As measured, AlN (P63mc) has a Poisson's ratio of 0.24 (ceramic, substrate material), a Vickers hardness of 1180 kgf/mm² (ceramic, 298 K, conventionally sintered bulk, micro Vickers indentation) and a longitudinal speed of sound of 10400 m/s, or 10.4 km/s (single crystal, thickness extensional mode). As measured, AlN (hexagonal, P63mc) has a Debye temperature of 950 K (from elastic constants, from polycrystalline elastic constants). As measured, AlN (wurtzite, P63mc) has a transverse speed of sound of 6333 m/s. When zinc-blende AlN is calculated with DFT-PBE, the isotropic Poisson ratio (VRH) is 0.241, the Vickers hardness (empirical model) is 18.31 GPa, the polycrystalline longitudinal sound velocity is 10.55 km s⁻¹, the S-wave velocity of the polycrystalline material is 6.165 km s⁻¹ and the Debye temperature derived from elastic moduli is 924.6 K. We ran DFT-r2SCAN on a two-dimensional crystal of H2FeO2 (under an in-plane biaxial strain of +0.5%) and found that its magnetization M is 0.80 Bohr magnetons per atom. We ran DFT-r2SCAN on cubic BP and found that its harmonic mean of the directional hole effective masses is 0.267 m0. We ran PET-OMAD-S (machine-learned potential) on Hf3Zr2TiN6 [C2/m] (under uniaxial strain of +1.2% in the [001] direction) and found that its E_strained − E_unstrained is 1.553 meV per atom and its stress along the uniaxial loading direction (positive for tension) is 3.761 GPa.